Simulation summary

Cd4HgTe5 (Cm) by GGA-PBE -> lattice constant a 8.118 Å, b 4.687 Å, c 19.30 Å